Computed values

Within HISS, ZrAg5 in P4/mmm, no. 123 is found to have a N(E) within ~0.2 eV of E_F of 0.453 states/eV per atom.
Sr2Ru4Si2AsP in Amm2, no. 38 (-2% [010] uniaxial strain) was studied in mBEEF, where its N(E) within ~0.2 eV of E_F equals 0.454 states/eV per atom, its strain energy per atom equals 6.078 meV/atom and its stress along the uniaxial loading direction (positive for tension) equals -5.050 GPa.
Within DFT (PBEsol), Sc2CuPd in Fm-3m, no. 225 (using the Sc2PtPd cell parameters) is found to have a N(E) within ~0.2 eV of E_F of 0.739 states/eV per atom, a mean Fermi speed of 4.879 10⁵ m/s, a polarization-averaged intraband plasma energy of 5.574 eV and a direction-averaged resistivity scaling figure of merit (ρ_0λ) of 8.612 10⁻¹⁶ Ω m².
Within r2SCAN+SOC, La3Bi2Se in Immm, no. 71 (using the La3Bi2Te cell parameters) is found to have a N(E) within ~0.2 eV of E_F of 0.404 states/eV per atom.
Within HISS+SOC, WOF3 in Cmcm, no. 63 is found to have a N(E) within ~0.2 eV of E_F of 0.178 states/eV per atom.
Nb6Mo in C2/m, no. 12 was studied in N12, where its N(E) within ~0.2 eV of E_F equals 1.214 states/eV per atom.
Mg3GaN in Pm-3m, no. 221 was studied in DFT (PBEsol), where its N(E) within ~0.2 eV of E_F equals 0.310 states/eV per atom, its VRH shear modulus G equals 53.83 GPa, its Young's modulus E in the Hill approximation equals 130.9 GPa, its C11 equals 133.9 GPa, its C12 equals 48.38 GPa and its C44 equals 62.81 GPa.
Within WC, FeNi4 in Immm, no. 71 ((100) biaxial strain, ε = +1.5%) is found to have a N(E) within ~0.2 eV of E_F of 1.200 states/eV per atom, a spin polarization around the Fermi energy of -72.85 % and a maximum local spin moment of 2.721 μB.